Calculated properties

1. Sc3O(10-10) (P6_3/mcm, No. 193), terminated by ScO over Sc: DFT (r2SCAN) work function 3.0 eV
2. BaAl2O7B2 (R32, No. 155), potassium substitutional on barium (K_Ba): r2SCAN with HSE06 band edges (remark: further charges may be stable) zero phonon line (electron capture at charge 0) 4.86 eV, relaxation energy (electron capture at charge 0) 1.19 eV, mean phonon energy (electron capture at charge 0) 93 meV, lower bound on the Huang Rhys factor (electron capture at charge 0) 12.7, classical barrier to nonradiative capture (electron capture at charge 0) 2.84 eV, emission peak if radiative (electron capture at charge 0) 3.67 eV
3. Si2N2O (Cmc2_1, No. 36), boron substitutional on silicon (B_Si): hybrid DFT (HSE06) (remark: shallow levels aren't counted) highest stable charge 1 e, lowest stable charge -1 e
4. InEu3O (Pm-3m, No. 221), Se as a dilute alloying solute: r2SCAN+rVV10 (remark: it replaces In; with a chemical potential of -1.59 eV for the replaced atom) heat of solution from its element -3.92 eV
5. bixbyite In2O3 (Ia-3, No. 206), carbon substitutional on oxygen adjacent to a vacant oxygen site (C_O–Vac_O): PBE0 (remark: C_O–v_O(+6) may not be converged; the host may rearrange around C_O–v_O(+4)) transition level above valence band (+6/+4) 1.89 eV
6. TiRb2Br6(331) (Fm-3m, No. 225), terminated by 2 Br (out of RbBr3) over RbBr (out of RbBr3) and Ti: r2SCAN+rVV10 tensile surface stress averaged over directions 0.0 N/m
7. TiAs2O7 (C2/c, No. 15), holmium substitutional on titanium (Ho_Ti), under the most favorable growth conditions for the defect: r2SCAN with HSE06 band edges (remark: further charges may be stable) formation energy with Fermi level in mid gap 2.27 eV
8. ZnLaSbS(10-11) (R-3m, No. 166), terminated by Sb over Zn: r2SCAN+rVV10 tensile surface stress averaged over directions 0.3 N/m
9. SrGdYO4 (Pnma, No. 62), random substitutional alloy: DFT (r2SCAN) mean nearest neighbour distances (Gd–O) 2.33 Å, mean nearest neighbour distances (Y–O) 2.29 Å
10. V3AsTe3(21-31) (P6_3/m, No. 176), terminated by V over Te, from the bulk band edges: DFT (r2SCAN) electron affinity 4.6 eV
11. In3AlSb4 (I-42m), Sb on In's site, site 4d at 0 0.5 0.25: r2SCAN+rVV10 with HSE06 band edges (remark: further charges may be stable) unpaired electrons (charge +2) 0.00, unpaired electrons (charge +1) 1, unpaired electrons (charge 0) 0.00
12. cubic AlAs, oxygen substitutional on arsenic adjacent to a tellurium substitutional on arsenic (O_As–Te_As): DFT (r2SCAN) (remark: the host may rearrange around O_As–Te_As(0)) binding energy (positive if they attract) (O_As(-1) + Te_As(+1) → O_As–Te_As(0)) 0.88 eV
13. Bi2ZnBa2 (Ibam, No. 72), potassium substitutional on barium (K_Ba), under the most favorable growth conditions for the defect: r2SCAN+rVV10 with HSE06 band edges formation energy with Fermi level at valence band top (charge 0) 0.29 eV, formation energy with Fermi level at valence band top (charge -1) 0.30 eV
14. PbUO8Se2 (Pmc2_1, No. 26), hydrogen interstitial (H_i): r2SCAN with HSE06 band edges transition level above valence band (+1/0) 1.89 eV, transition level below conduction band (+1/0) 1.66 eV
15. MnF4 (Cmce): r2SCAN+U+rVV10 energy above hull 55 meV/atom, density 3.90 g/cm³
16. NbInO4 (C2/m, No. 12), self-trapped hole polaron: DFT (r2SCAN) trapping energy 0.64 eV, level above valence band 1.76 eV, distortion energy 1.12 eV